First-principles data

Task: estimate the DFT (r2SCAN) result for tetragonal ordered Zn0.5Cd0.5O(1 1 0) (P4/mmm) (9.0 Å thick film).
Answer: nearest-neighbor distance averaged over all atoms 2.163 Å, film thickness measured between the outermost atomic centers 6.986 Å and minimum distance between any two atoms 2.061 Å